TaWCN (space group R3m, No. 160) by SevenNet-0 (machine-learned potential) -> volume 11.0 Å³ per atom